Calculated properties

When a (101)-oriented TiO2/SiO2 superlattice in the rutile structure (m = 3 and n = 1 cation layers, stress σ = 0, SG P21/c, parent rutile basis) is calculated with DFT-LDA (remark: the same calculation in r2SCAN+rVV10 missed its lab check; undoped rutile TiO2 comes out much too soft), the frequency of the soft mode polarized along a is 120 cm⁻¹, the ω_soft (E ∥ b) is 79 cm⁻¹, the frequency of the soft mode polarized along c is 84 cm⁻¹, the proportion of the ionic dielectric response along a arising from the soft phonon is 0.53, the ratio of the soft-mode dielectric strength to the ionic permittivity along b is 0.16 and the relative weight of the soft mode in the phonon part of the permittivity (E ∥ c) is 0.34.
When the reaction NiCp(NO)* → Ni(cyclo[CCHCHCHCH])(NO)* + H* on Si-terminated NiSi2(111) precovered with 7.8 Cl per nm² (in-plane cell area 1.15 nm²) is calculated with harmonic transition-state theory on r2SCAN+rVV10//rev-vdW-DF2 (remark: the same calculation in rev-vdW-DF2 missed its lab check on clean surfaces' barriers; an adsorbed state may be short-lived; the surface itself rearranges; the layer rearranges into a higher form than its reference, and a lower one may exist; may be too fast, as any rise to the separated fragments isn't counted), the decadic logarithm of the forward rate coefficient in s⁻¹ at 200 °C is -11.7, the decadic logarithm of the forward rate coefficient in s⁻¹ at 300 °C is -7.6 and the decadic logarithm of the forward rate coefficient in s⁻¹ at 400 °C is -4.7.
We ran harmonic transition-state theory on r2SCAN+rVV10//rev-vdW-DF2 on Al(CH3)3Cl* + MoCl4* → Al(CH3)2Cl* + Mo(CH3)Cl4* on Mo(111) (remark: the same calculation in rev-vdW-DF2 missed its lab check on barriers; the path may rise further; the barrier may be far too high, as the path may not begin at the reactant's lowest pose; only an estimate, as no saddle converged; further bonds break past the saddle) and found that its log₁₀(k1/s⁻¹), forward step, per site with θ = 1 for each adsorbed reactant, T = 200 °C is 5.7, its log₁₀(k1/s⁻¹), forward step, per site with θ = 1 for each adsorbed reactant, T = 300 °C is 6.8, its log₁₀(k1/s⁻¹), forward step, per site with θ = 1 for each adsorbed reactant, T = 400 °C is 7.6 and its log10(k_rev/s⁻¹) at 300 °C, per site at unit coverages is -7.2.
When the P–N complex (P(Si)–N(O)) in tetragonal ZrSiO4 in I4_1/amd, No. 141 (charge -1, spin 1/2, about C1 symmetry, nucleus: O with 1 Si at 1.61 Å and 2 Zr at 2.19 to 2.21 Å, 2.21 Å from the atom with the most spin) is calculated with DD-PBE0 on HSE06 geometries (remark: this charge is never the stable one), the isotropic hyperfine interaction with the oxygen-17 nucleus is 6.06 MHz, the ¹⁷O anisotropic hfi parameter (A∥ − a)/2 is -1.74 MHz and the net unpaired spin inside the atomic Voronoi polyhedron is 0.040 electrons.
We ran transition-state theory with Eckart tunneling on PW6B95-D3(BJ)//ωB97X-D3(BJ) on the gas-phase abstraction Rh(MeCp)(chd) + Cl → Rh(cyclo[CH2CHCHCHCHCH])(MeCp) + HCl (chd: 1,3-cyclohexadiene) (remark: not checked against measurements; in ωB97M-V at 300 °C it's limited by collisions, so only an upper bound; overstated, as the saddle lies below the reactants) and found that its base-10 logarithm of the limiting high-pressure rate constant k∞ in cm³ molecule⁻¹ s⁻¹ at 100 °C is -9.4, its base-10 logarithm of the limiting high-pressure rate constant k∞ in cm³ molecule⁻¹ s⁻¹ at 200 °C is -9.4, its base-10 logarithm of the limiting high-pressure rate constant k∞ in cm³ molecule⁻¹ s⁻¹ at 300 °C is -9.3 and its base-10 logarithm of the limiting high-pressure rate constant k∞ in cm³ molecule⁻¹ s⁻¹ at 400 °C is -9.3.
When a Ge atom (bonded to 3 Si at 2.38 to 2.41 Å and 1 Ge at 2.43 Å; 4.8 Å from the defect's centre; 6.2 Å into the Si0.75Ge0.25 from the interface) at interstitial H (charge -1; 8.7 Å into the Si0.75Ge0.25 from the interface) in a stack of SiO2 on Si0.75Ge0.25(001) strained to Si is calculated with r2SCAN ΔSCF on HSE06 geometries (remark: atoms' shifts narrowly missed their lab check; one small model of the interface; the alloy is an ordered stand-in), the Ge 2p core-level shift relative to the mean binding energy inside defect-free Si0.75Ge0.25 is -0.34 eV.
We ran G0W0@r2SCAN + r2SCAN relaxation energies on a substitutional Bi impurity at the Hf site (Bi(Hf)) in ordered Hf0.5Zr0.5O2 in P2_1, No. 4 (alloy with ordered site occupancies) (remark: spin-orbit coupling matters here, and is left out; the host's gap may be too narrow; not converged with the cell's size; not checked against measurements) and found that its charge-state transition level (-1/+1) referenced to the VBM is 1.90 eV.
We ran HSE06 hybrid DFT on an added Si atom (bonded to 3 N at 1.70 to 1.71 Å; 1.4 Å into the GaN from the interface at the Ga face (0001) of GaN) at a Ga dangling bond (backed by three N) with Si in place of the Ga (charge +2; 1.4 Å into the GaN from the interface at the Ga face (0001) of GaN) in a stack of Al2SiO5 film on the GaN(0001) substrate (remark: one small model of the interface) and found that its net charge on Si from ground-state IAO population analysis is 1.49 e.
We ran HSE06 on r2SCAN geometries on an In atom (neighbours O at 2.09, 2.16, 2.16, 2.30 and 2.33 Å; H at 1.80 Å; nearest metal Ga at 3.06 Å; 1.8 Å from the defect) at an O vacancy holding one H (charge -1; as H on metal; the missing O was bonded to 2 In and 2 Ga; nearest metals In at 1.9 Å, Ga at 2.1 Å, In at 2.2 Å, Ga at 2.3 Å and Ga at 3.4 Å) in amorphous indium-gallium oxide (2:1 In:Ga) (remark: such values missed their lab check, which had only other elements; a learned potential made the glass; it may ionize in a larger cell; metals trap two of the electrons, and in HSE06 such forms are almost never as stable as charge +1; includes a lasting rearrangement of the glass) and found that its ¹¹⁵In NQCC (C_Q) is -287 MHz and its electric-field-gradient (EFG) asymmetry η is 0.46.
When the reaction P-O + HBr → P-Br + H-O of one molecule with one P-O bond in P-doped silica glass (PSG, atomic P/Si = 1/8, Si32P4O74 supercell) (P–O scission at a site chosen as representative, 1.54 Å bond, target P bound to 4 O, leaving-group O shared by 1 P and 1 Si with a bridging angle of 157°) is calculated with r2SCAN on r2SCAN+rVV10 geometries (remark: not checked against measurements; the glass is a bond-switching model), the energy of the molecular precursor state relative to the gas-phase molecule plus the empty glass is -0.10 eV.
We ran DD-PBE0 on HSE06 geometries on the vacancy–Si complex (V(N)–Si(B)) in cubic BN (charge +1, spin 1/2, about Cs symmetry, nucleus: B with 3 N at 1.52 to 1.55 Å, with the most spin, mean of 2 alike) and found that its isotropic component of the boron-11 hyperfine interaction is 119 MHz, its ¹¹B anisotropic hyperfine constant b (A∥ = a + 2b) is 20.8 MHz, its e²qQ/h for ¹¹B is 0.82 MHz and its net unpaired spin inside the atomic Voronoi polyhedron is 0.285 electrons.
We ran rev-vdW-DF2 on the band of the Hf-O stretch of O bonded to Ge and Hf (mixed with the skeletal bend at Ge bonded to four O; one mode per cell) at the reacting site after the step Ge-O-H* + Hf(NMe2)4 → Ge-O-Hf(NMe2)3* + HNMe2 (earlier: GeCl4 binds at O-H and loses Cl as HCl, then H2O replaces the grafted group's Cl with OH, releasing HCl (three times)) on (101)-oriented alpha-cristobalite SiO2 with 4.9 Q3 Si-OH surface sites per nm² (in-plane cell area of 1.6 nm²) (remark: the product may have lower forms) and found that its mean internuclear distance r of the bonds taking part in the stretch is 2.049 angstrom.
When a C atom (bonded to 2 H, C and S) of intact adsorbed EtSH on bare In0.5Ga0.5As(110) (coverage 0.69 per nm²) is calculated with r2SCAN+rVV10 (remark: the alloy is an ordered stand-in), the C–H bond length is 1.09 angstrom, the bond length d(C-C) is 1.51 angstrom, the C–S bond length is 1.83 angstrom and the vertical offset Δz from the highest non-H atom of the pre-adsorption surface is 2.2 angstrom.
When the intermediate in the aqueous cleavage of the Zr-N bond of ZrF3-NH2 (a cluster model of the oxidised surface of a nitride of Zr) by F⁻ (3 further explicit waters, etchant at 1 mol/L, a path on which the metal first binds the new group; at this point: with the bond whole and a new group other than water on the metal) is calculated with B3LYP-D4/C-PCM, the Zr-N bond distance (bond to the leaving group) is 2.411 angstrom, the zirconium–oxygen distance in the new bond is 1.967 angstrom and the entering group–reaction centre–leaving group bond angle is 178 °.
We ran r2SCAN+rVV10 on a Cl atom (in Cl2OW; bonded to W, and to Al of the surface) of reacted WOCl4 (split into Cl2OW (on Al and O) and 2 × Cl (on Al)) on bare α-Al2O3(0001) (coverage 0.73 per nm²) (remark: other products may be lower) and found that its Cl–W bond length is 2.57 angstrom, its Cl(adsorbate)-Al(surface) bond distance is 2.19 angstrom and its vertical offset Δz from the highest non-H atom of the pre-adsorption surface is 2.6 angstrom.
We ran r2SCAN+rVV10//rev-vdW-DF2 on CH3O on Ru(10-15) with 1.2 dmpd nm⁻² preadsorbed (1.69 nm² cell, dmpd: 2,4-dimethylpentadienyl) (remark: the same calculation in rev-vdW-DF2 missed its lab check on clean surfaces) and found that its E_form (ref. CH4(g), H2O(g), H2(g)) is 0.08 eV.
When the Se–Pt complex (Se(Si)–Pt(Si)) in Si (energetically preferred configuration in each charge state) is calculated with HSE06 hybrid DFT, the minimum eigenvalue of the elastic dipole tensor P(q = +1), electron chemical potential at the VBM (positive for a defect that expands the host) is -6.8 eV, the intermediate principal value of the elastic dipole tensor (positive = expansive) for charge state +1, Fermi level at the VBM is 1.0 eV and the maximum principal elastic dipole, charge +1, EF − E_VBM = 0 (positive for expansion) is 10.2 eV.
When gaseous WF3Cl3 (name: trichlorotrifluorotungsten) is calculated with binary-encounter-Bethe (BEB) theory on G0W0 levels//ωB97X-D3(BJ) (remark: not checked against measurements), the total ionization cross section at an incident electron energy of 100 eV is 16.9 Å², the total ionization cross section at an incident electron energy of 200 eV is 14.1 Å², the total ionization cross section at an incident electron energy of 500 eV is 8.62 Å² and the total ionization cross section at an incident electron energy of 1000 eV is 5.32 Å².
We ran r2SCAN on HSE06 geometries on Al on C's site next to a vacancy of C in C in Fd-3m (charge 0, spin 1/2, about Cs symmetry, nucleus: C with 3 C at 1.51 to 1.52 Å and 1 Al at 2.06 Å, 2.73 Å from the atom with the most spin, mean of 2 alike) (remark: in a test radical the isotropic part was over 25% off the all-electron value) and found that its isotropic ¹³C hyperfine coupling constant is 41.1 MHz and its dipolar part of the ¹³C hyperfine interaction, (A∥ − A_iso)/2 is 12.7 MHz.
We ran RPBE ΔSCF on r2SCAN+rVV10 geometries on a surface Cu atom (bonded to H and 7 Cu; level with the adsorbate-free surface's top heavy atom; one of 2 alike) beside the adsorbed product of the step H2O → OH* + H* (H2O dissociates at a bond to H) on bare (110)-oriented copper surface (at a coverage of 0.93/nm²) (remark: the product may have lower forms) and found that its Cu 2p3/2 core-level binding energy relative to EF (calibrated against one experimental peak) is 932.60 eV and its XPS chemical shift of Cu 2p3/2 from the substrate component is -0.21 eV.
We ran r2SCAN+rVV10 on the reaction Mg* + 2 Cl* + 2 Htfac(g) → Mg vacancy + Mg(tfac)2(g) + 2 HCl(g) (tfac = trifluoroacetylacetonate) at a top Mg atom (originally bonded to 5 Cl) on MgCl2 (10-14) (surface area of 1.56 nm² per cell) (remark: this method missed its lab check on which materials etch) and found that its overall reaction energy, normalised to the number of atoms removed is 2.11 eV.
When the dissociation of ScCl2(NiPr2) into ScCl(NiPr2) and Cl in the gas phase is calculated with r2SCAN-D4//ωB97X-D3(BJ) (remark: not checked against measurements), the 0 K bond dissociation energy is 5.37 eV.
When the reaction Al(iPr-amd)(CH3)2* → Al(iPr-amd)(CH3)* + CH3* on Al/Cu-terminated η2-CuAl(001) (axes b < c < a) (iPr-amd: N,N'-diisopropylacetamidinate) is calculated with harmonic transition-state theory on optB88-vdW//rev-vdW-DF2 (remark: the same calculation in rev-vdW-DF2 missed its lab check on barriers), the decadic logarithm of the forward rate coefficient in s⁻¹ at 200 °C is 11.9, the decadic logarithm of the forward rate coefficient in s⁻¹ at 300 °C is 12.4, the decadic logarithm of the forward rate coefficient in s⁻¹ at 400 °C is 12.8, the log10(k_rev/s⁻¹) at 300 °C, per site at unit coverages is 3.4 and the log10 of the reactive sticking coefficient at 300 °C is 0.0.
We ran LAK on r2SCAN geometries on a Ga atom (bonded to 4 O; 3.19 Å from the defect) at an O vacancy holding one H (charge -1; as H on metal; the missing O was bonded to 2 In, 1 Ga and 1 Zn; nearest metals Ga at 1.9 Å, Zn at 2.1 Å, In at 2.2 Å, In at 2.4 Å and In at 3.6 Å) in amorphous In-Ga-Zn oxide (In:Ga:Zn = 3:2:1) (remark: such values missed their lab check; a learned potential made the glass; it may ionize in a larger cell; metals trap two of the electrons, and in HSE06 such forms are almost never as stable as charge +1; the sign means little, as η is near 1) and found that its ⁷¹Ga quadrupole coupling C_Q (eQV_zz/h) is 5.8 MHz.